Computed values

Co(CH2CHCH2)(CO)3 adsorbed on the CO-precovered (3.8 nm⁻²), Co/Si-terminated CoSi(100) surface (1.56 nm² cell) was studied in rev-vdW-DF2, where its shortest bond from adsorbate Co to surface Si equals 2.17 Å, its shortest bond from adsorbate Co to surface Co equals 2.63 Å, its shortest bond from adsorbate C to surface Co equals 1.83 Å, its shortest bond from adsorbate C to surface Si equals 2.32 Å, its shortest bond from adsorbate O to surface Si equals 1.84 Å and its longest Co-C bond length within the adsorbate equals 2.23 Å.
Within rev-vdW-DF2, Co(CO)3* on Si-terminated CoSi2(111) precovered with 16.1 Si*/nm² (1.12 nm² cell) is found to have a shortest bond from adsorbate Co to surface Si of 2.38 Å, a shortest bond from adsorbate C to surface Si of 2.04 Å, a longest Co-C bond length within the adsorbate of 1.84 Å and a longest C-O bond length within the adsorbate of 1.18 Å.